1. (110)-oriented SnTaTi2 surface [Fm-3m]: r2SCAN surface energy per unit area 1.81 J/m2
2. nickeline (AsNi) [P63/mmc], (11-20) surface, non-spin-polarized: r²SCAN+rVV10 surface energy per unit area 1.20 J/m2
3. (11-26)-oriented Mn2O24P6Ti3Zn surface [R3]: r2SCAN (remark: perhaps lowered by a distortion) surface energy per unit area 0.75 J/m2
4. NaAlH4 [I41/a], (112) surface: r2SCAN surface energy per unit area 0.24 J/m2
5. (40-3)-oriented HfMo2Nb6 surface [C2/m]: r2SCAN surface energy per unit area 2.37 J/m2
6. Ni2PdP [I-4], (321) surface, no spin: r2SCAN surface energy per unit area 1.62 J/m2
7. (20-23)-oriented AlFe3Sc2 surface [P63/mmc]: r2SCAN surface energy per unit area 1.93 J/m2
8. (112)-oriented tetragonal inverse Heusler Mn2RhSn surface: r2SCAN surface energy per unit area 1.12 J/m2
9. WCoB [Pnma], (101) surface, no spin: r2SCAN surface energy per unit area 3.98 J/m2
10. (102)-oriented CuHfSi2 surface [P4/nmm]: r2SCAN surface energy per unit area 1.78 J/m2
11. orthorhombic GeS [Pnma], (001) surface: r²SCAN+rVV10 surface energy per unit area 0.36 J/m2
12. (112)-oriented AlPSi2 surface [I-42d]: r2SCAN surface energy per unit area 0.84 J/m2